Simulation summary

Within DFT-HSE06, interstitial Ga neighboring an In-on-Ga substitution in wurtzite gallium nitride (P63mc) is found to have a net spin moment (charge +3) of 0 μB and a net spin moment (charge +1) of 0 μB.

Pd migration by the interstitial mechanism in WS2 (P63/mmc) (bulk 2H, charge 0) was studied in DFT-r2SCAN, where its migration barrier (within the (0 0 1) plane) equals 0.60 eV.

F on O's site in Zn2BeO3 (Imm2) (site 2b at 0 0.5 0.3, in the growth that favours it most) was studied in r2SCAN with HSE06 band edges, where its formation energy with Fermi level at valence band top (charge +1) equals -2.34 eV and its formation energy with Fermi level at valence band top (charge 0) equals 1.17 eV.

Within DFT-HSE06, a Cu2InAlSe3S(010) slab (P1) (outermost layer Cu, subsurface Se, from the bulk band edges) is found to have an ionization energy of 5.8 eV.

A La-on-Pb substitution in rock-salt lead telluride (in the growth that favours it most) was studied in r2SCAN+rVV10 with HSE06 band edges (remark: further charges may be stable), where its formation energy with Fermi level in mid gap equals -0.06 eV.

a Magnéli phase V5O9(001) slab (outermost layer O, subsurface V2O and O) was studied in DFT-r2SCAN, where its tensile surface stress averaged over directions equals 1.3 N/m.

A C-on-O substitution in hexagonal lanthanum oxide (P-3m1) was studied in DFT-HSE06 (remark: the host may rearrange around C_O(+6); C_O(+6) may not be converged), where its metastable transition level above valence band (+6/+5) equals 3.35 eV and its metastable transition level below conduction band (+6/+5) equals 1.96 eV.

Within DFT-r2SCAN, an excess electron self-trapped as a small polaron in AlV3O9 (C2/c) is found to have a trapping energy of 0.41 eV, a level below conduction band of 1.01 eV and a distortion energy of 0.60 eV.

Within DFT-r2SCAN, the (10-11) surface of Cr2GaC (P63/mmc) (ending in Cr over C and, on the other side, ending in Ga over Cr and C) is found to have a mean surface energy of 2.00 J/m² and a mean tensile surface stress averaged over directions of 1.7 N/m.

a Ca2InRhO6(010) slab (P21/c) (outermost layer O, subsurface O and Ca, from the bulk band edges) was studied in DFT-r2SCAN, where its ionization energy equals 5.7 eV.

Within DFT-HSE06, a Bi4SnS7(0001) slab (P-3m1) (outermost layer S, subsurface Bi, S and Bi, from the bulk band edges) is found to have an electron affinity of 5.2 eV.

a Pt2Mo-type VNi2(001) slab (outermost layer Ni, subsurface V) was studied in DFT-r2SCAN, where its outer atoms move out from slab middle (Ni) equals -0.06 Å.

An In-on-Cd substitution in Ag2CdSiTe2Se2 (C2) was studied in DFT-HSE06 (remark: further charges may be stable), where its transition level above valence band (+1/-1) equals 1.24 eV and its transition level below conduction band (+1/-1) equals 0.09 eV.

Within DFT-r2SCAN, the (001) surface of X2-Lu2SiO5 (C2/c) (ending in Lu over O) is found to have an outer atoms move out from slab middle (Lu) of -0.43 Å.

The (10-10) surface of CaAl2Si2-type BaMg2As2 (P-3m1) (ending in half a plane of Ba over MgAs) was studied in r2SCAN+rVV10, where its surface energy equals 0.9 J/m2.

Within r2SCAN+U, InMoO4 (P21/c) is found to have a net magnetic moment of 0.2 μB/atom.

Within DFT-HSE06, a P antisite on the Cd site in chalcopyrite cadmium silicon phosphide is found to have an emission width at 300 K (hole capture at charge 0) of 0.39 eV.

The (001) surface of Hf2Pd2InBi (I-42d) (ending in 2 Pd over Hf2InBi, from the bulk band edges) was studied in DFT-r2SCAN, where its ionization energy equals 4.2 eV.

Within DFT-r2SCAN, a Heusler SmAu2In(100) slab (outermost layer 2 Au, subsurface SmIn) is found to have a work function of 4.6 eV.

Within DFT-r2SCAN, a Si-on-Al substitution neighboring a N-on-O substitution in sapphire (alumina) is found to have a lowest energy found relative to the nearest pair (charge 0, 3.22 Å apart) of 0.69 eV, a lowest energy found relative to the nearest pair (charge 0, 3.43 Å apart) of 0.73 eV, a lowest energy found relative to the nearest pair (charge 0, 3.56 Å apart) of 0.74 eV, a lowest energy found relative to the nearest pair (charge 0, 3.86 Å apart) of 0.67 eV, a lowest energy found relative to the nearest pair (charge 0, 4.16 Å apart) of 0.63 eV and a lowest energy found relative to the nearest pair (charge 0, 4.33 Å apart) of 0.66 eV.

The (101) surface of LaZnSbO (P4/nmm) (ending in La over ZnO, from the bulk band edges) was studied in DFT-HSE06, where its ionization energy equals 2.9 eV.

Within DFT-r2SCAN, the (100) surface of Au2Al (Pnnm) (ending in 2 Au over Au, 2 Au and 2 Al) is found to have a work function of 4.9 eV.

A (100) slab of Sr2Ta2O7 (strontium pyrotantalate) (Cmcm) (outermost layer Sr2Ta2O7, subsurface Sr2Ta2O7) was studied in DFT-r2SCAN, where its surface energy equals 1.3 J/m2.

Interstitial N neighboring a S-on-O substitution in monoclinic hafnium oxide was studied in DFT-HSE06 (remark: S_O–N_i(+3) can rearrange into a lower defect; S_O–N_i can rearrange into a lower defect; a level of S_O–N_i may be missing), where its metastable transition level above valence band (+4/+3) equals 1.10 eV, its metastable transition level below conduction band (+4/+3) equals 4.59 eV, its metastable transition level above valence band (+3/+2) equals 2.13 eV and its metastable transition level below conduction band (+3/+2) equals 3.55 eV.

A Mg-on-Cu substitution in AgCuAl2S4 (I-42m) (in the growth that favours it most) was studied in r2SCAN with HSE06 band edges (remark: further charges may be stable), where its formation energy with Fermi level in mid gap equals 0.69 eV.

An Er-on-Sn substitution in 2H-tin disulfide (in the growth that favours it most) was studied in r2SCAN+rVV10 with HSE06 band edges, where its formation energy with Fermi level in mid gap equals 1.27 eV.

A Nb antisite on the Li site in ilmenite-type lithium niobate was studied in DD-RSH-CAM (remark: further charges may be stable), where its transition level above valence band (-2/-3) equals 5.57 eV, its transition level below conduction band (-2/-3) equals 1.27 eV, its transition level above valence band (-3/-4) equals 6.01 eV and its transition level below conduction band (-3/-4) equals 0.84 eV.

Within r2SCAN+U, a KNa2FeO3(110) slab (Pnma) (outermost layer KFeO, subsurface Na4O4) is found to have an outer atoms move out from slab middle (Fe) of -0.23 Å, an outer atoms move out from slab middle (K) of -0.04 Å and an outer atoms move out from slab middle (O) of -0.32 Å.

Within DFT-HSE06, a Cu2GaAlTe4(101) slab (I-42m) (outermost layer a half-occupied layer of Ga, subsurface Te, from the bulk band edges) is found to have an ionization energy of 5.4 eV.

Interstitial O in AgAlGe2O6 (C2/c) was studied in r2SCAN with HSE06 band edges (remark: further charges may be stable), where its unpaired electrons (charge 0) equals 0.00, its unpaired electrons (charge -1) equals 1 and its unpaired electrons (charge -2) equals 0.00.

Within DFT-r2SCAN, a LuTa3O9(10-1) slab (P21/m) (outermost layer 2 O, subsurface Lu and O) is found to have a filled surface states above valence top of 0.36 eV and a tensile surface stress averaged over directions of -1.1 N/m.

Within DFT-r2SCAN, a CaZn2Ge2(001) slab (I4/mmm) (outermost layer a half-occupied layer of Ca, subsurface Ge) is found to have a tensile surface stress averaged over directions of 2.4 N/m.